When Si2Te in Pmmn is calculated with r²SCAN+rVV10, the calculated band gap Eg of an isolated single layer is 0.00 eV.

We ran r²SCAN+D4 on MoSeS in P-3m1 and found that its calculated band gap Eg of an isolated single layer is 1.62 eV.

We ran r²SCAN+D4 on AsTeSe2 in P1 and found that its calculated band gap Eg of an isolated single layer is 2.30 eV.

We ran vdW-DF3-opt2 on InS in P63/mmc and found that its calculated band gap Eg of an isolated single layer is 1.77 eV.

We ran vdW-DF-cx on tetradymite (Bi2Te2S) and found that its calculated band gap Eg of an isolated single layer is 0.94 eV.

We ran optB86b-vdW on rhombohedral Bi2Te3 in R-3m and found that its calculated band gap Eg of an isolated single layer is 1.04 eV.

When Bi2TeS2 in R3m is calculated with r²SCAN+rVV10, the calculated band gap Eg of an isolated single layer is 1.35 eV.

When Sb2Te2S in R-3m is calculated with r²SCAN+rVV10, the calculated band gap Eg of an isolated single layer is 0.94 eV.